DFT-PBE run on Eu5As2Te (I4/mcm, tetragonal) finished: volume = 29.9 Å³ per atom
DFT-r2SCAN run on KNa2VO4 (I-42m, tetragonal) finished: net magnetization = 0.00 μ_B/atom
DFT-r2SCAN run on NaSrFe2O6 (Fm-3m, cubic) finished: theoretical density = 4.98 g/cm3, crystal binding energy relative to isolated atoms = 4.74 eV/atom, N(EF) = 0.27 per eV per atom
rev-vdW-DF2 run on MgGe5As2 (P-4m2, tetragonal) finished: net magnetization = 0.00 μ_B/atom
r²SCAN+rVV10 run on MnI2·2H2O (I-4m2, tetragonal) finished: theoretical density = 3.84 g/cm3, ΔE vs. competing phases = 16 meV/atom, crystal binding energy relative to isolated atoms = 3.35 eV/atom
r²SCAN+rVV10 run on Li3LuI6 (P-31m) finished: volume = 32.3 Å³ per atom
GW (G0W0@r²SCAN) run on ZnBe3ReN5 (P2_1, monoclinic) finished: calculated electronic band gap = 2.96 eV
r²SCAN+U run on Ag3Cu3Mn2O10 (P-1) finished: enthalpy of formation = -0.97 eV/atom